DFT results

Q: What does PBEsol give for Ti substituting for Si at the (114)[1-10] symmetric tilt grain boundary in C11b MoSi2 (one solute atom per 0.81 nm²) (remark: not checked against measurements; the fracture surfaces are metastable)?
A: The change in ideal work of separation per segregant atom, Rice-Wang thermodynamic model, segregant at its most favourable site on either fracture surface (negative if embrittling) is 0.42 eV.